DFT results

Crystal, Case, Functional, "ZPE shift of the forward reaction barrier, from the adsorbed state [eV]", "Zero-point vibrational energy (ZPVE) correction to the TS energy, relative to the separated reactants [eV]", Change in the pre-reaction adsorption energy on including ZPE [eV], Change in zero-point energy from the separated reactants to the product [eV]
otherwise H-covered Si(001) with a (2×1) reconstruction, "reaction SiH3Cl(g) → SiH2Cl* + H* (dissociative adsorption) at the two atoms of one dimer (bare Si and bare Si), 2.36 nm² cell", r2SCAN+rVV10, -0.01, 0.01, 0.02, 0.04